First-principles data

crystal & space group & case & method & result \\
\hline
KCaCO3F & P-6m2 & -1.2% biaxial strain in the (0001) plane & PBEsol & strain-induced change in total energy 2.082 meV per atom; ⟨σ∥⟩ (tension positive) -1.635 GPa \\
MgBrI & P3m1 & +1.6% uniaxial strain along [11-20] & LDA & strain-induced change in total energy 1.032 meV per atom; uniaxial tensile stress (negative in compression) 0.768 GPa \\
orthorhombic In8SeS4Te3 & Cmm2, orthorhombic & -0.75% uniaxial strain along [001] & PBEsol & strain-induced change in total energy 0.171 meV per atom; uniaxial tensile stress (negative in compression) -0.266 GPa \\
tetragonal SnGeSi14 & P-42m, tetragonal & +4.5% uniaxial strain along [001] & PBEsol & strain-induced change in total energy 15.01 meV per atom; uniaxial tensile stress (negative in compression) 5.281 GPa \\
rhombohedral NaBiO2 & R-3m, rhombohedral & +1.5% biaxial strain in the (10-10) plane & PBE & strain-induced change in total energy 2.397 meV per atom; ⟨σ∥⟩ (tension positive) 1.827 GPa \\
rhombohedral Sn4S5Se3 & R3m, rhombohedral & +1.6% biaxial strain in the (0001) plane & MACE-MPA-0 (machine-learned potential) & strain-induced change in total energy 3.191 meV per atom; ⟨σ∥⟩ (tension positive) 1.251 GPa \\
tetragonal Si2GeSn & P-4m2, tetragonal & -1.2% biaxial strain in the (001) plane & PBE & strain-induced change in total energy 2.695 meV per atom; ⟨σ∥⟩ (tension positive) -1.461 GPa \\
monoclinic KY2AgO4 & C2/m, monoclinic & -0.8% biaxial strain in the (010) plane & PET-MAD-S 1.6 (machine-learned potential) & strain-induced change in total energy 1.176 meV per atom; ⟨σ∥⟩ (tension positive) -1.516 GPa \\
W3S5Te & - & nanosheet, +0.75% biaxial strain in its plane & GFN1-xTB (tight binding) & strain-induced change in total energy 1.302 meV per atom; mean in-plane stress (σxx + σyy)/2 (negative in compression) 0.904 N/m \\
CuAu-I AlGaAs2 & - & -3% biaxial strain in the (110) plane & PBE & strain-induced change in total energy 15.18 meV per atom; ⟨σ∥⟩ (tension positive) -3.513 GPa \\
In3AlO6 & R3 & +5.4% shear strain between [1-100] and [0001] & MACE-MPA-0 (machine-learned potential) & strain-induced change in total energy 7.682 meV per atom; shear stress τ 3.777 GPa \\
orthorhombic HfTiS4 & Cmmm, orthorhombic & +1.5% biaxial strain in the (001) plane & PET-OMAD-S (machine-learned potential) & strain-induced change in total energy 4.065 meV per atom; ⟨σ∥⟩ (tension positive) 2.085 GPa \\